Calculated properties

WAl intermetallic [No. 227]; r²SCAN; 400–700 nm absorption cross section per volume of a sphere in water in the small-particle limit: 14 μm²/μm³; 700–1350 nm absorption cross section per volume of a sphere in water in the small-particle limit: 4.1 μm²/μm³
CsKAu4P2 [I-4m2]; r2SCAN+rVV10; in-plane (ab) electron effective mass: 0.15 m₀; electron effective mass along c: 3.0 m₀
C12H10MnN2O6 [No. 15]; r2SCAN+rVV10; mean Bader charge on nitrogen atoms: -1.35 e; mean Bader charge on hydrogen atoms: 0.32 e; mean Bader charge on manganese atoms: 1.59 e; mean Bader charge on carbon atoms: 0.47 e; mean Bader charge on oxygen atoms: -1.28 e
TiTaCrRh intermetallic [No. 216]; r²SCAN; reflectance at 450 nm: 63 %; reflectance at 550 nm: 68 %; reflectance at 633 nm: 61 %; reflectance at 650 nm: 60 %
Ag3Zn2Ga2 intermetallic [No. 12]; r²SCAN; width of the photon-energy range with hyperbolic dispersion: 0.00 eV; mean interband ε″ (800–2500 nm): 49
strontium rhodium zinc antimonide (Sr2Rh4ZnSb3) [No. 115]; r²SCAN; Rh–Sb nearest-neighbor distance: 2.59 Å; Rh–Zn nearest-neighbor distance: 2.59 Å; Sr–Rh nearest-neighbor distance: 3.40 Å
Sr11Cd6Sb12 [C2/m]; r2SCAN+rVV10; ΔHf: -0.99 eV atom⁻¹
Li3MnNbO6 [C2]; r2SCAN+U; ΔHf: -2.46 eV atom⁻¹
cesium rubidium manganese chloride (Cs3Rb3MnCl8) [No. 166]; r2SCAN+U+rVV10; theoretical energy gap: 3.95 eV
strontium terbium oxide (SrTb2O4) [No. 62]; r2SCAN shifted to the HSE06 gap; refractive index along the a axis at 589 nm: 1.94; index of refraction for b-polarized light (589 nm): 1.98; refractive index n in the crystallographic c direction at λ = 589 nm: 1.96
strontium bismuth vanadium oxide (Sr2BiV3O11) [No. 2]; r2SCAN shifted to the HSE06 gap; long-wavelength index of refraction: 2.07; ion-clamped dielectric constant: 4.27; refractive index at 589 nm: 2.13; long-wavelength birefringence: 0.080; birefringence value (Δn) at λ = 589 nm: 0.090; Vd: 23
ZnCrP2O7 [No. 14]; r2SCAN+U; theoretical smallest direct gap: 2.20 eV
europium palladium phosphide (Eu3Pd2P4) [No. 12]; r²SCAN; local magnetic moment on Pd: -0.07 Bohr magnetons
Ca4IrGa intermetallic [No. 15]; r²SCAN; Ca 3d contribution to N(EF) in states per eV per Ca atom: 0.23; Ir 5d contribution to N(EF) in states per eV per Ir atom: 0.14; Ga 4s contribution to N(EF) in states per eV per Ga atom: 0.017; Ga 4p contribution to N(EF) in states per eV per Ga atom: 0.61
Sc3Ni2Zn3 [P-62m]; r²SCAN; reflectance at 450 nm: 53 %; reflectance at 550 nm: 54 %; reflectance at 633 nm: 59 %; reflectance at 650 nm: 61 %
Ca2Pt6P [C2/m]; r²SCAN; N(EF): 0.40 per eV per atom